Calculated properties

Formula  Space group  System  Functional  Result  observed
chalcopyrite CuInS2  I-42d  -  r2SCAN  r2SCAN electronic dielectric constant 9.19  electronic permittivity 6.3 (chalcopyrite, from refractive index squared)
lithium palladium hydride (LiPdH₂)  No. 141  -  r2SCAN  cell volume per atom 8.2 Å3/atom  -
LuMgAu2Sn2  P-4m2  (111) surface  r2SCAN  surface energy per unit area 1.17 J/m²  -
magnesium beryllium boride (MgBe₂B₂)  No. 164  -  r²SCAN+rVV10  calculated density 2.02 g/cm3; E_hull (compound itself excluded from the hull) 600 meV/atom; cohesive energy 3.95 eV atom⁻¹; D(E_F) 0.31 per eV per atom  -